Calculated properties

With PBE, we obtain for GaIn2NSb2 (P3m1) a density of 5.715 g/cm³, a mean distance to the nearest neighbour of 2.448 Å, a lattice constant a of 4.195 Å, a lattice constant c of 10.62 Å and a mean distance from the N site to its 4 nearest neighbours of 2.393 Å. Calculations on HfSiO4 (F-43m) with PBEsol yield a mean electron mass of 0.65 m_e.